Calculated properties

With r2SCAN meta-GGA, we obtain for Sc2AlN in C2/c, no. 15 a CIELAB a* − b* of 1.1.
With r²SCAN+rVV10, we obtain for LaPd3Se4 in Pm-3n, no. 223 a CIELAB a* − b* of -4.8.
With r2SCAN meta-GGA, we obtain for ThAl4Si2 in Cmmm a CIELAB a* − b* of -0.3.
Calculations on U2NiGe2 in C2/m, no. 12 with r2SCAN meta-GGA yield a CIELAB a* − b* of -2.9.
Calculations on Zr3In in Pm-3m, no. 221 with r2SCAN meta-GGA yield a CIELAB a* − b* of -4.1.
With GGA-PBEsol, we obtain for terbium monosulfide (TbS) in Pm-3m, no. 221 (wavelength: 633, thickness: 10) a CIELAB a* − b* of 1.2.
With GGA-PBEsol, we obtain for Sc6SbSe5 in C2/m, no. 12 (wavelength: 633, thickness: 10) a CIELAB a* − b* of 4.8.
With r2SCAN meta-GGA, we obtain for Hf4ZrN4 in I4/m, no. 87 a CIELAB a* − b* of -9.7.
Calculations on Sc3SbTe2 in R-3m, no. 166 with r²SCAN+rVV10 yield a CIELAB a* − b* of 9.1.
With r2SCAN meta-GGA, we obtain for Y2Fe3Al in R-3m, no. 166 a CIELAB a* − b* of -2.4.